Simulation summary

## SbNbCl4I4 in Pmmm, orthorhombic
rev-vdW-DF2 results
remark: doubtful: the cells may differ in a second way, such as a distortion that only some of them made, so their differences needn't come from the stated change
average DOS within approximately ±0.4 eV of the Fermi level: 0.306 states/eV per atom
energy relative to the ordered Imm2 structure: 36.50 meV per atom

## Ba3ZrOsO7 in I4mm, tetragonal
optB88-vdW results
average DOS within approximately ±0.4 eV of the Fermi level: 0.293 states/eV per atom
largest single-site spin moment (m_max): 0.047 Bohr magnetons

## Ce2SnS5 in Pbam, orthorhombic, (100) biaxial strain, ε = +1%
DFT-LDA results
remark: doubtful
average DOS within approximately ±0.4 eV of the Fermi level: 1.204 states/eV per atom
spin polarisation near the Fermi level: 63.51 %

## Sn6SiC5 in Cm, monoclinic
WC results
average DOS within approximately ±0.4 eV of the Fermi level: 0.251 states/eV per atom

## Sc2CoZn4Pb4 in Pmm2
DFT (PBEsol) results
average DOS within approximately ±0.4 eV of the Fermi level: 0.520 states/eV per atom

## GdFe4Al8 in I4/mmm, tetragonal, (001) biaxial strain, ε = -2.4%
PBE+U results
average DOS within approximately ±0.4 eV of the Fermi level: 0.572 states/eV per atom
spin polarisation near the Fermi level: -25.90 %
largest single-site spin moment (m_max): 6.869 Bohr magnetons

## Ta3Al3C5 in P63/mmc, hexagonal, uniaxially strained by +1% along [1-100]
DFT (PBEsol) results
average DOS within approximately ±0.4 eV of the Fermi level: 0.262 states/eV per atom
elastic strain energy: 1.039 meV per atom
σ (uniaxial, tension positive): 3.632 GPa

## TiMoP in Pmn21, orthorhombic, (001) biaxial strain, ε = +1.2%
DFT-LDA results
average DOS within approximately ±0.4 eV of the Fermi level: 0.588 states/eV per atom

## HfNb5N6 in P-6m2, hexagonal, under uniaxial strain of +2.4% in the [11-20] direction, other dimensions fixed
DFT (PBEsol) results
average DOS within approximately ±0.4 eV of the Fermi level: 0.258 states/eV per atom
elastic strain energy: 10.46 meV per atom
σ (uniaxial, tension positive): 13.61 GPa

## Au2CuSn3 in Cm
r2SCAN meta-GGA results
remark: doubtful
average DOS within approximately ±0.4 eV of the Fermi level: 0.360 states/eV per atom

## Mn3Co6Ga2Ge in P-3m1, trigonal
DFT-LDA results
average DOS within approximately ±0.4 eV of the Fermi level: 0.580 states/eV per atom
largest single-site spin moment (m_max): 2.619 Bohr magnetons

## GeTaCSn in P3m1, trigonal, P = 2 GPa
revPBE results
average DOS within approximately ±0.4 eV of the Fermi level: 0.461 states/eV per atom

## AlB2As3 in P-6m2, hexagonal
PBE+D3(BJ) results
average DOS within approximately ±0.4 eV of the Fermi level: 0.261 states/eV per atom

## La3FeAl2O9 in P4/mmm, tetragonal, (001) in-plane biaxial strain of +2.4%, no out-of-plane cell relaxation
DFT (PBEsol) results
average DOS within approximately ±0.4 eV of the Fermi level: 0.212 states/eV per atom
spin polarisation near the Fermi level: -63.69 %
elastic strain energy: 17.57 meV per atom
mean in-plane stress σ_∥ (positive = tensile): 10.53 GPa

## Hf5Si3 in P63/mcm, hexagonal
DFT (PBEsol) results
remark: doubtful: the average over energy may be far from the value at the Fermi level itself, and can even change the other way
average DOS within approximately ±0.4 eV of the Fermi level: 0.481 states/eV per atom

## TaHf2Si3C6 in P3m1, trigonal, with the lattice vectors of TaTi2Si3C6
DFT (PBEsol) results
remark: doubtful: the average over energy may be far from the value at the Fermi level itself, and can even change the other way
average DOS within approximately ±0.4 eV of the Fermi level: 0.174 states/eV per atom